Computed values

## monoclinic RuPdGeSi (P2₁)
DFT (LDA) results
N(E) within ~0.2 eV of E_F: 0.158 states/eV per atom